Simulation summary

- cubic Zn3Be12GeSe16 (I-43m): r2SCANh volume 18.9 Å³ per atom
- SrAcS2 (R-3m): r²SCAN energy of formation -2.35 eV per atom